r2SCAN+rVV10 predicts that one Cl2 molecule in Si27C18O45H54 model of organosilicate glass (SiCOH) with a methyl-to-silicon ratio of 2:3 (static geometry at the minimum-energy site of one simulation cell, centre 2.41 Å from the closest atom of the guest-free glass, closest contact Cl···H = 2.86 Å) (remark: the glass is a bond-switching model; for the intact gas, which may also react with the glass) has a harmonic vibrational frequency of the guest's highest mode with the glass atoms frozen of 550 cm^-1, a 2nd highest harmonic eigenfrequency of the guest with the glass immobilised of 90 cm^-1, a 3rd largest harmonic wavenumber of the guest species with the host immobilized of 80 cm^-1, an ω_harm of the guest (4th highest mode, fixed host) of 70 cm^-1, an ω_harm of the guest (5th highest mode, fixed host) of 60 cm^-1 and an ω_harm of the guest (6th highest mode, fixed host) of 40 cm^-1.

r2SCAN+rVV10 predicts that one NH3 molecule in amorphous Si4O5N2 (at one cell's bottleneck, centred 2.31 Å from the nearest atom of the undisturbed glass, closest contact H to O 1.96 Å, at the transition state) (remark: a learned potential made the glass; one of the path's saddles is unconfirmed, so the barrier may be too low) has an ω_harm of the guest (7th highest mode, fixed host) of 480 cm^-1, an ω_harm of the guest (8th highest mode, fixed host) of 320 cm^-1, an ω_harm of the guest (9th highest mode, fixed host) of 300 cm^-1, an ω_harm of the guest (10th highest mode, fixed host) of 260 cm^-1 and an ω_harm of the guest (11th highest mode, fixed host) of 190 cm^-1.

r2SCAN+rVV10 gives one Kr atom in SiO2 (amorphous) (at the transition state in the bottleneck of one simulation cell, within a ring of 7 Si and 7 O, centered 2.11 Å from the nearest atom of the unperturbed glass, shortest contact Kr···O 2.77 Å) (remark: a learned potential made the glass) a harmonic vibrational frequency of the guest's highest mode with the glass atoms frozen of 180 cm^-1 and a 2nd highest harmonic eigenfrequency of the guest with the glass immobilised of 130 cm^-1.

r2SCAN+rVV10 predicts that one triplet O2 molecule in amorphous Al2SiO5 (at one cell's lowest site, centred 2.38 Å from the nearest atom of the undisturbed glass, closest contact O to Al 2.54 Å, at rest) (remark: a learned potential made the glass; bonds of the glass change; the search can miss sites where the gas takes an electron or reacts; counted from a lower form of the glass) has a harmonic vibrational frequency of the guest's highest mode with the glass atoms frozen of 1580 cm^-1, a 2nd highest harmonic eigenfrequency of the guest with the glass immobilised of 230 cm^-1, a 3rd largest harmonic wavenumber of the guest species with the host immobilized of 220 cm^-1, an ω_harm of the guest (4th highest mode, fixed host) of 190 cm^-1, an ω_harm of the guest (5th highest mode, fixed host) of 120 cm^-1 and an ω_harm of the guest (6th highest mode, fixed host) of 90 cm^-1.